DFT results

Ru7Co (space group P-6m2), Fe substituting for Ru (site 4 of 4), 14.3% Fe by EV93 -> density of states within about 0.4 eV of the Fermi energy 0.993 states/eV per atom, spin polarization near E_F -14.83 %, net μ_spin per cell 3.563 μB, largest local spin magnetic moment μ_spin 2.406 μB
Hf2IrAl3 (space group R-3m), neutral Hf-on-Al antisite, 24-atom cell, from the pure elements by SCAN (remark: doubtful: it includes the strain energy of another functional's geometry) -> formation enthalpy 1.2 eV
monoclinic ordered HfS1.5Se0.5 (space group Pm, no. 6), 2D form, 2L by optB88-vdW (remark: doubtful) -> electron affinity 5.3 eV
monoclinic Sr4Mg4Ga3Sn (space group Pm, no. 6) by HSE06 (remark: doubtful: it includes the strain energy of another functional's geometry) -> mixing energy relative to SrMgSn and SrMgGa in the Pnma structure 7.061 meV atom⁻¹
Ta3W2Fe (space group P4/mmm) by r2SCAN -> lattice parameter a 3.191 angstrom, unit-cell parameter c 9.475 angstrom
Fr2RbNbTe4 (space group I-42m) by HSE06 -> mean atomic volume 50 Å³/atom
hexagonal Ti2Al (space group P-62m, no. 189), (10-10) slab, 4.3 Å thick layer by r²SCAN+D3(BJ)-ATM -> density of states within about 0.2 eV of the Fermi energy 0.824 states/eV per atom
orthorhombic Ta2NbW13 (space group Amm2, no. 38) by SG4 (remark: doubtful: it includes the strain energy of another functional's geometry) -> ΔE_f -0.1 eV/atom
3R beta-CuCNS, indium-on-copper substitution, on 1 of 8 sublattice sites by r²SCAN+SOC -> substitution energy 0.8 eV
orthorhombic In2Ga3AlAs6 (space group Pmm2, no. 25), neutral indium antisite on the aluminum site, vs. pure elements, 48 atoms/cell by HSE06 -> formation enthalpy 0.6 eV
hexagonal Mg3Ga (space group P-6m2, no. 187), (11-20) slab, 4.8 Å thick layer by LDA -> density of states within about 0.2 eV of the Fermi energy 0.476 states/eV per atom
tetragonal CuAsO4 (space group I41md, no. 109), (110) slab, 9.0 Å thick layer by TM -> ionization energy 7.5 eV